First-principles data

Calculations on cubic PtIrGe (F-43m, #216) with PBEsol yield a mean density of states in a window of roughly ±0.2 eV centred on EF of 0.316 states/eV per atom, a Fermi velocity averaged over the Fermi surface of 9.702 10⁵ m/s, an unscreened plasma energy averaged over polarisation directions of 7.100 eV and a ρ0λ averaged over transport directions of 9.756 10⁻¹⁶ Ω m².
Calculations on Sn (Fm-3m) with r²SCAN yield a mean density of states in a window of roughly ±0.2 eV centred on EF of 0.504 states/eV per atom, a Fermi velocity averaged over the Fermi surface of 15.85 10⁵ m/s and an energy relative to the diamond cubic phase of 241.8 meV atom⁻¹.
Calculations on cubic Se (Pm-3m, #221) (Pm-3m starting model) with r²SCAN+D4 yield a mean density of states in a window of roughly ±0.2 eV centred on EF of 0.461 states/eV per atom and a Fermi velocity averaged over the Fermi surface of 16.76 10⁵ m/s.
Calculations on cubic Ag2Cu3Se4 (P-43m, #215) (biaxial ε∥ = -0.8%, (001) plane) with LDA (remark: doubtful) yield a mean density of states in a window of roughly ±0.2 eV centred on EF of 0.724 states/eV per atom.